Simulation summary

Hf2Zr2TiC3N2 [C2/m, #12] by r²SCAN -> shear modulus 193 GPa, Young's modulus of elasticity 460 GPa
GaAlN2 [Pna21] by r²SCAN -> shear modulus 123 GPa, Young's modulus of elasticity 307 GPa
Sr2CoTaO6 [P63/mmc] by r²SCAN -> ρ_calc 6.98 g/cc, energy above the convex hull of competing phases -24 meV atom⁻¹, cohesive energy (E_coh) 6.17 eV/atom
TeO2 [Ia-3, #206] by HSE -> ΔE_f -0.86 eV/atom; vs measured: TeO2 (P41212): formation enthalpy -324.8 kJ/mol, or -1.122 eV/atom
Sr23AgW7ReO48 [P-1] by r2SCANh -> computed energy band gap 2.54 eV
Zr6Si2B [P-62m, #189] by r²SCAN -> bulk modulus 132 GPa
Zr2TaRe3 [R-3m, #166], (20-25) slab by r²SCAN -> surface energy σ 3.03 J m⁻²
KY2AuO4 [P-3m1, #164] by r2SCAN, without spin-orbit coupling, averaged at 300 K, over all directions -> avg. m_h* 1.14 mₑ
β-InGaO3 by r²SCAN -> ρ_calc 6.26 g/cc, energy above the convex hull of competing phases -1 meV atom⁻¹, cohesive energy (E_coh) 4.72 eV/atom
minium (Pb3O4) by a calculation of effective masses (r2SCAN on HSE06's structure, without spin-orbit coupling) -> magnitude of the exchange splitting of the conduction band edge 0.00 eV, vertical energy gap from the conduction band edge to the next band up 1.10 eV, closest approach in energy of the top valence band to the next lower band around the VBM 0.00 eV, hole effective mass in the lightest direction 1.54 mₑ, m_h* along the heaviest direction 1.96 mₑ, energy separation between the VBM and the opposite-spin valence band edge 0.00 eV
Fe5As4 [I4/m, #87] by OFR2 -> ΔE_f -0.15 eV/atom
Ni2Pt3 [P-1, #2], (001) slab by r²SCAN -> r2SCAN-calculated energy of nondissociative adsorption of CH4 -0.08 eV